With PBEsol, we obtain for In$_{3}$GaAl$_{2}$As$_{6}$ (P3m1) a unit-cell edge length a of 4.143 Å and a lattice parameter c of 20.51 Å. With BLYP, we obtain for tantalum-site zirconium in Ta$_{2}$O$_{5}$ (Pbam) (1 in 8) (remark: doubtful) a total spin magnetic moment of the cell of 0.000 μB and a largest on-site spin moment of 0.000 μB. Calculations on the (010) surface of PtPdSi2 (Pmc21) (6.0 Å film) with r2SCAN yield a WF of 4.96 eV. Calculations on the (11-20) surface of PbSnO2 (R3m) (7.6 Å film) with HSE06@PBE yield a calculated band gap of 2.04 eV. Calculations on L21 Ni$_{2}$MgSn(110) (10.8 Å film) with PBE+rVV10L yield a calculated band gap of 0.00 eV. With PBEsol, we obtain for HfNiSi$_{2}$(100) (Pmn2$_{1}$) (7.7 Å film) a WF of 4.19 eV. With HSE06@PBE, we obtain for a 2D sheet of Bi$_{4}$Sb$_{2}$TeS$_{8}$ a VBM depth below vacuum of 6.11 eV. With r2SCAN+D3(BJ), we obtain for a neutral Ta vacancy in TaZrS4 (P2/m) (24-atom cell, from the pure elements) a formation energy E$_{f}$ of 4.52 eV. Calculations on carbon-site phosphorus (site 2 of 2) in TaNbC (Cm) (16.7% P) with PBEsol yield an electronic DOS in a window of about ±0.4 eV centered on the Fermi energy of 0.399 states/eV per atom. With vdW-DF-C09, we obtain for the (100) surface of epsilon-Ag3Sn (Pmmn) (7.2 Å film) (remark: doubtful: it includes the strain energy of another functional's geometry) a surface energy γ of 1.07 J/m2. Calculations on the (110) surface of MnCo3 (P4/mmm) (3.9 Å film) with PBEsol yield an electronic DOS in a window of about ±0.2 eV centered on the Fermi energy of 0.853 states/eV per atom, a spin polarization P close to the Fermi level of -37.63 % and a largest on-site spin moment of 3.328 μB. Calculations on a neutral vacant oxygen site (3-fold site) in Ba$_{2}$CoO$_{4}$ (Pnma) (28-atom cell) with HSE06 (remark: not the ground state; doubtful) yield a calculated max. energy gap near E$_{F}$ of 1.191 eV.